Simulation summary

wolframite-type magnesium tungsten oxide, As(O) defect (next to 1 W), 1 in every 16 substituted; r2SCAN; cell spin magnetic moment 1 μB
MgZn6O7 (I-4m2), Fe substituting for Zn (site 3 of 3), 16.7% Fe; LDA (VWN) (remark: doubtful: the moment doesn't fit the electron count, so bands are partly filled on this k-mesh); cell spin magnetic moment 4.158 μB; largest single-site spin moment (m_max) 3.448 μB
SrGe2O5 (C2/c), Ga substituting for Ge (6-fold site), 1 in 8; r2SCAN+D3(BJ); cell spin magnetic moment 1 μB; largest single-site spin moment (m_max) 0.291 μB
rock-salt chromium mononitride, Ga(Cr) defect, 1 in every 16 substituted; optB86b-vdW (remark: not the ground state; doubtful); cell spin magnetic moment 29.62 μB